First-principles data

1. gaseous Mo(MeCp), name: (methylcyclopentadienyl)molybdenum: G0W0@ωB97X-D3(BJ)//ωB97X-D3(BJ) (remark: not checked against measurements) electron binding energy of occupied level 13, numbered downward from the highest with degenerate levels taken together 13.5 eV, electron binding energy of occupied level 14, numbered downward from the highest with degenerate levels taken together 14.4 eV, electron binding energy of occupied level 15, numbered downward from the highest with degenerate levels taken together 14.4 eV, electron binding energy of occupied level 16, numbered downward from the highest with degenerate levels taken together 16.5 eV, electron binding energy of occupied level 17, numbered downward from the highest with degenerate levels taken together 17.4 eV, electron binding energy of occupied level 18, numbered downward from the highest with degenerate levels taken together 17.8 eV
2. gaseous MoO2(NEt2), name: (diethylamido)dioxomolybdenum: G0W0@ωB97X-D3(BJ)//ωB97X-D3(BJ) (remark: not checked against measurements) electron binding energy of occupied level 13, numbered downward from the highest with degenerate levels taken together 14.3 eV, electron binding energy of occupied level 14, numbered downward from the highest with degenerate levels taken together 14.3 eV, electron binding energy of occupied level 15, numbered downward from the highest with degenerate levels taken together 15.2 eV, electron binding energy of occupied level 16, numbered downward from the highest with degenerate levels taken together 16.4 eV, electron binding energy of occupied level 17, numbered downward from the highest with degenerate levels taken together 16.8 eV, electron binding energy of occupied level 18, numbered downward from the highest with degenerate levels taken together 19.9 eV
3. gaseous TaF4(NiPr2), name: (diisopropylamido)tetrafluorotantalum: G0W0@ωB97X-D3(BJ)//ωB97X-D3(BJ) (remark: not checked against measurements) electron binding energy of occupied level 13, numbered downward from the highest with degenerate levels taken together 15.5 eV, electron binding energy of occupied level 14, numbered downward from the highest with degenerate levels taken together 15.5 eV, electron binding energy of occupied level 15, numbered downward from the highest with degenerate levels taken together 15.7 eV, electron binding energy of occupied level 16, numbered downward from the highest with degenerate levels taken together 15.9 eV, electron binding energy of occupied level 17, numbered downward from the highest with degenerate levels taken together 16.4 eV, electron binding energy of occupied level 18, numbered downward from the highest with degenerate levels taken together 16.5 eV
4. gaseous Ru(allyl)I, name: (allyl)iodoruthenium: G0W0@ωB97X-D3(BJ)//ωB97X-D3(BJ) (remark: not checked against measurements) electron binding energy of occupied level 13, numbered downward from the highest with degenerate levels taken together 10.8 eV, electron binding energy of occupied level 14, numbered downward from the highest with degenerate levels taken together 11.2 eV, electron binding energy of occupied level 15, numbered downward from the highest with degenerate levels taken together 12.3 eV, electron binding energy of occupied level 16, numbered downward from the highest with degenerate levels taken together 12.4 eV, electron binding energy of occupied level 17, numbered downward from the highest with degenerate levels taken together 14.2 eV, electron binding energy of occupied level 18, numbered downward from the highest with degenerate levels taken together 14.7 eV
5. gaseous CrO2Cl(NH2), name: amidochlorodioxochromium: G0W0@ωB97X-D3(BJ)//ωB97X-D3(BJ) (remark: not checked against measurements) electron binding energy of occupied level 13, numbered downward from the highest with degenerate levels taken together 24.7 eV, electron binding energy of occupied level 14, numbered downward from the highest with degenerate levels taken together 27.7 eV, electron binding energy of occupied level 15, numbered downward from the highest with degenerate levels taken together 29.2 eV
6. gaseous FeF2(CO), name: carbonyldifluoroiron: G0W0@ωB97X-D3(BJ)//ωB97X-D3(BJ) (remark: not checked against measurements) electron binding energy of occupied level 13, numbered downward from the highest with degenerate levels taken together 16.8 eV, electron binding energy of occupied level 14, numbered downward from the highest with degenerate levels taken together 17.2 eV, electron binding energy of occupied level 15, numbered downward from the highest with degenerate levels taken together 18.4 eV, electron binding energy of occupied level 16, numbered downward from the highest with degenerate levels taken together 21.2 eV, electron binding energy of occupied level 17, numbered downward from the highest with degenerate levels taken together 34.8 eV, electron binding energy of occupied level 18, numbered downward from the highest with degenerate levels taken together 37.5 eV
7. gaseous Sc(NMe2)3, name: tris(dimethylamido)scandium: G0W0@ωB97X-D3(BJ)//ωB97X-D3(BJ) (remark: not checked against measurements) electron binding energy of occupied level 13, numbered downward from the highest with degenerate levels taken together 26.6 eV, electron binding energy of occupied level 14, numbered downward from the highest with degenerate levels taken together 37.4 eV
8. gaseous InMe(NEtMe), name: (ethylmethylamido)(methyl)indium: G0W0@ωB97X-D3(BJ)//ωB97X-D3(BJ) (remark: not checked against measurements) electron binding energy of occupied level 13, numbered downward from the highest with degenerate levels taken together 19.0 eV, electron binding energy of occupied level 14, numbered downward from the highest with degenerate levels taken together 19.0 eV, electron binding energy of occupied level 15, numbered downward from the highest with degenerate levels taken together 21.0 eV, electron binding energy of occupied level 16, numbered downward from the highest with degenerate levels taken together 21.5 eV, electron binding energy of occupied level 17, numbered downward from the highest with degenerate levels taken together 23.7 eV, electron binding energy of occupied level 18, numbered downward from the highest with degenerate levels taken together 23.8 eV
9. gaseous Hf(MeCp)(NMe2)3, name: tris(dimethylamido)(methylcyclopentadienyl)hafnium: G0W0@ωB97X-D3(BJ)//ωB97X-D3(BJ) (remark: not checked against measurements) electron binding energy of occupied level 13, numbered downward from the highest with degenerate levels taken together 15.0 eV, electron binding energy of occupied level 14, numbered downward from the highest with degenerate levels taken together 15.3 eV, electron binding energy of occupied level 15, numbered downward from the highest with degenerate levels taken together 15.6 eV, electron binding energy of occupied level 16, numbered downward from the highest with degenerate levels taken together 16.7 eV, electron binding energy of occupied level 17, numbered downward from the highest with degenerate levels taken together 17.6 eV, electron binding energy of occupied level 18, numbered downward from the highest with degenerate levels taken together 18.0 eV
10. gaseous NiMe2, name: dimethylnickel: G0W0@ωB97X-D3(BJ)//ωB97X-D3(BJ) (remark: not checked against measurements; a ground state's spin is unsure) electron binding energy of occupied level 13, numbered downward from the highest with degenerate levels taken together 13.5 eV, electron binding energy of occupied level 14, numbered downward from the highest with degenerate levels taken together 13.6 eV, electron binding energy of occupied level 15, numbered downward from the highest with degenerate levels taken together 13.6 eV, electron binding energy of occupied level 16, numbered downward from the highest with degenerate levels taken together 13.6 eV, electron binding energy of occupied level 17, numbered downward from the highest with degenerate levels taken together 13.7 eV, electron binding energy of occupied level 18, numbered downward from the highest with degenerate levels taken together 13.8 eV
11. gaseous TaCl2Br3, name: tribromodichlorotantalum: G0W0@ωB97X-D3(BJ)//ωB97X-D3(BJ) (remark: not checked against measurements) electron binding energy of occupied level 13, numbered downward from the highest with degenerate levels taken together 24.6 eV, electron binding energy of occupied level 14, numbered downward from the highest with degenerate levels taken together 25.0 eV, electron binding energy of occupied level 15, numbered downward from the highest with degenerate levels taken together 25.5 eV
12. gaseous CoCl3, name: cobalt trichloride: G0W0@ωB97X-D3(BJ)//ωB97X-D3(BJ) (remark: not checked against measurements) electron binding energy of occupied level 13, numbered downward from the highest with degenerate levels taken together 16.0 eV, electron binding energy of occupied level 14, numbered downward from the highest with degenerate levels taken together 16.5 eV, electron binding energy of occupied level 15, numbered downward from the highest with degenerate levels taken together 16.9 eV, electron binding energy of occupied level 16, numbered downward from the highest with degenerate levels taken together 25.1 eV, electron binding energy of occupied level 17, numbered downward from the highest with degenerate levels taken together 25.5 eV, electron binding energy of occupied level 18, numbered downward from the highest with degenerate levels taken together 25.8 eV
13. gaseous Mn(OAc)2, name: bis(acetato)manganese: G0W0@ωB97X-D3(BJ)//ωB97X-D3(BJ) (remark: not checked against measurements) electron binding energy of occupied level 13, numbered downward from the highest with degenerate levels taken together 14.6 eV, electron binding energy of occupied level 14, numbered downward from the highest with degenerate levels taken together 16.1 eV, electron binding energy of occupied level 15, numbered downward from the highest with degenerate levels taken together 16.3 eV, electron binding energy of occupied level 16, numbered downward from the highest with degenerate levels taken together 16.6 eV, electron binding energy of occupied level 17, numbered downward from the highest with degenerate levels taken together 18.5 eV, electron binding energy of occupied level 18, numbered downward from the highest with degenerate levels taken together 24.3 eV
14. gaseous YCl2(OSiMe3), name: dichloro(trimethylsiloxo)yttrium: G0W0@ωB97X-D3(BJ)//ωB97X-D3(BJ) (remark: not checked against measurements) electron binding energy of occupied level 13, numbered downward from the highest with degenerate levels taken together 23.0 eV, electron binding energy of occupied level 14, numbered downward from the highest with degenerate levels taken together 23.7 eV, electron binding energy of occupied level 15, numbered downward from the highest with degenerate levels taken together 28.6 eV, electron binding energy of occupied level 16, numbered downward from the highest with degenerate levels taken together 33.7 eV
15. gaseous IrCp(CO)(PMe3), name: carbonyl(cyclopentadienyl)(trimethylphosphine)iridium: G0W0@ωB97X-D3(BJ)//ωB97X-D3(BJ) (remark: not checked against measurements) electron binding energy of occupied level 13, numbered downward from the highest with degenerate levels taken together 14.3 eV, electron binding energy of occupied level 14, numbered downward from the highest with degenerate levels taken together 14.5 eV, electron binding energy of occupied level 15, numbered downward from the highest with degenerate levels taken together 15.1 eV, electron binding energy of occupied level 16, numbered downward from the highest with degenerate levels taken together 15.1 eV, electron binding energy of occupied level 17, numbered downward from the highest with degenerate levels taken together 15.6 eV, electron binding energy of occupied level 18, numbered downward from the highest with degenerate levels taken together 17.5 eV